Li6Ge2O7 (space group P21/c); r²SCAN; bulk-to-shear modulus ratio 1.86; vl 6.53 km s⁻¹; vt 3.66 km s⁻¹; average sound velocity 4.07 km s⁻¹; T_Debye 562 K; glass limit of κ_lat 1.7 W/(m K)
La2AgGa (space group Fm-3m); r²SCAN (remark: metallic, and in good metals electrons carry most of the heat); bulk-to-shear modulus ratio 2.88; vl 3.39 km s⁻¹; vt 1.65 km s⁻¹; average sound velocity 1.85 km s⁻¹; T_Debye 183 K; glass limit of κ_lat 0.41 W/(m K)
LaPdScS3 (space group P21/m); r²SCAN (remark: metallic, and in good metals electrons carry most of the heat); bulk-to-shear modulus ratio 2.71; vl 4.87 km s⁻¹; vt 2.42 km s⁻¹; average sound velocity 2.72 km s⁻¹; T_Debye 297 K; glass limit of κ_lat 0.73 W/(m K)
V3W (space group Immm); r²SCAN (remark: metallic, and in good metals electrons carry most of the heat); bulk-to-shear modulus ratio 4.53; vl 5.34 km s⁻¹; vt 2.21 km s⁻¹; average sound velocity 2.50 km s⁻¹; T_Debye 309 K; glass limit of κ_lat 0.94 W/(m K)
Y3PtGa3Ge2 (space group P-62m); r²SCAN (remark: metallic, and in good metals electrons carry most of the heat); bulk-to-shear modulus ratio 2.51; vl 4.27 km s⁻¹; vt 2.18 km s⁻¹; average sound velocity 2.44 km s⁻¹; T_Debye 268 K; glass limit of κ_lat 0.65 W/(m K)
Ir3PdSn4 (space group P2/m); r²SCAN (remark: metallic, and in good metals electrons carry most of the heat); bulk-to-shear modulus ratio 2.85; vl 4.30 km s⁻¹; vt 2.10 km s⁻¹; average sound velocity 2.36 km s⁻¹; T_Debye 261 K; glass limit of κ_lat 0.65 W/(m K)
CaCrP2O7 (space group P-1); r²SCAN+U; bulk-to-shear modulus ratio 1.80; vl 6.36 km s⁻¹; vt 3.59 km s⁻¹; average sound velocity 4.00 km s⁻¹; T_Debye 518 K; glass limit of κ_lat 1.4 W/(m K)
Tl2CrO4 (space group Pnma); r²SCAN; bulk-to-shear modulus ratio 3.11; vl 2.33 km s⁻¹; vt 1.10 km s⁻¹; average sound velocity 1.24 km s⁻¹; T_Debye 141 K; glass limit of κ_lat 0.37 W/(m K)
La4BiAsSe2 (space group P2/m); r²SCAN+rVV10 (remark: metallic, and in good metals electrons carry most of the heat); bulk-to-shear modulus ratio 1.79; vl 4.16 km s⁻¹; vt 2.35 km s⁻¹; average sound velocity 2.62 km s⁻¹; T_Debye 249 K; glass limit of κ_lat 0.51 W/(m K)
Ca2Rh2Zn3 (space group C2/m); r²SCAN (remark: metallic, and in good metals electrons carry most of the heat); bulk-to-shear modulus ratio 2.21; vl 4.18 km s⁻¹; vt 2.22 km s⁻¹; average sound velocity 2.49 km s⁻¹; T_Debye 277 K; glass limit of κ_lat 0.67 W/(m K)
CaGeO3 (space group C2/c); r²SCAN; bulk-to-shear modulus ratio 2.30; vl 6.13 km s⁻¹; vt 3.21 km s⁻¹; average sound velocity 3.59 km s⁻¹; T_Debye 450 K; glass limit of κ_lat 1.2 W/(m K) [experimental value: CaGeO3 (cubic): longitudinal speed of sound 8.15 km/s (polycrystal, sample density 4.87 g/cm3), transverse speed of sound 4.59 km/s (polycrystal, sample density 4.87 g/cm3)]
CaFePN (space group P4/nmm); r²SCAN (remark: metallic, and in good metals electrons carry most of the heat); bulk-to-shear modulus ratio 1.66; vl 7.50 km s⁻¹; vt 4.33 km s⁻¹; average sound velocity 4.81 km s⁻¹; T_Debye 602 K; glass limit of κ_lat 1.6 W/(m K)
La2GeI2 (space group P-3m1); r²SCAN+rVV10; bulk-to-shear modulus ratio 1.85; vl 2.80 km s⁻¹; vt 1.57 km s⁻¹; average sound velocity 1.75 km s⁻¹; T_Debye 155 K; glass limit of κ_lat 0.29 W/(m K)
BiNiB3O7 (space group Aem2); r²SCAN+U; bulk-to-shear modulus ratio 1.53; vl 6.98 km s⁻¹; vt 4.13 km s⁻¹; average sound velocity 4.57 km s⁻¹; T_Debye 649 K; glass limit of κ_lat 1.9 W/(m K)
Zn2(AsO4)(OH) (space group P-1); r²SCAN; bulk-to-shear modulus ratio 2.13; vl 4.90 km s⁻¹; vt 2.63 km s⁻¹; average sound velocity 2.94 km s⁻¹; T_Debye 387 K; glass limit of κ_lat 1.1 W/(m K)
LaRhBi (space group P-62m); r²SCAN (remark: metallic, and in good metals electrons carry most of the heat); bulk-to-shear modulus ratio 2.83; vl 3.63 km s⁻¹; vt 1.78 km s⁻¹; average sound velocity 2.00 km s⁻¹; T_Debye 206 K; glass limit of κ_lat 0.48 W/(m K)